First-principles data

We ran r2SCAN molecular dynamics on the Si primary knock-on atom (PKA) in Si (Fd-3m, no. 227) (bonded to 4 Si, 144-atom cell at 0 K, kicked along [-1 -0.32 -0.49], 54° from pointing at a bonded neighbour, on a line that passes 0.6 Å from the Si atom 4.5 Å ahead, one trajectory after a recoil of 15.7 eV) and found that its kinetic energy of the primary knock-on atom at 38.01 fs is 2.34 eV, its kinetic energy of the primary knock-on atom at 56.5 fs is 1.31 eV and its kinetic energy of the primary knock-on atom at 83.99 fs is 0.36 eV.

When the O primary knock-on atom (PKA) in Al2O3 (corundum structure, bonded to 4 Al, 190-atom cell at 0 K, kicked along [-0.2 -0.8 1 -0.17], 61° from pointing at a bonded neighbour, on a line that passes 0.9 Å from the Al atom 3.1 Å ahead, one trajectory after a recoil of 24.8 eV) is calculated with r2SCAN molecular dynamics, the kinetic energy of the primary knock-on atom at 28.36 fs is 1.81 eV, the kinetic energy of the primary knock-on atom at 43.68 fs is 0.34 eV, the kinetic energy of the primary knock-on atom at 61.85 fs is 0.04 eV, the kinetic energy of the primary knock-on atom at 95.3 fs is 0.19 eV, the kinetic energy of the primary knock-on atom at 140.3 fs is 0.33 eV and the kinetic energy of the primary knock-on atom at 207.8 fs is 0.04 eV.